Calculated properties

| compound | system | functional | remark | result |
|---|---|---|---|---|
| amorphous indium gallium zinc oxide (In:Ga:Zn = 10:1:1 in atomic ratio) with interstitial oxygen | where, in charge state 0, a peroxide bond joins an O lying 2.12 Å from In and 2.15 Å from Ga to an O lying 2.17 and 2.18 Å from two In atoms | HSE06 (relaxed in HSE06) | a learned potential made the glass; not checked against measurements, and a related check on crystals missed; one site in one model; includes a lasting rearrangement of the glass; a lower form of another sort isn't counted | effective two-electron correlation energy (U_eff) -0.75 eV |
| N on O's site near the interface of amorphous Al2O3 on amorphous InGaZn4O7 | 0.0 Å into the amorphous Al2O3 from interface 1, at a site bonded to 2 Al + 2 Zn | DFT-r2SCAN | one site in one model; a lower electronic state wasn't relaxed; includes a wider rearrangement of the stack; not converged with the cell's size; the same calculation in HSE06 missed its lab check | effective correlation energy U for defect charge q = +2 0.92 eV |